Calculated properties

Crystal  Theory  Shortest bond from adsorbate C to surface Ta [Å]  Longest C-C bond length within the adsorbate [Å]  C-H bond length within the adsorbate [Å]
CHCC(ads) on nitrogen-terminated ε-TaN(10-11)  rev-vdW-DF2  2.11  1.33  1.09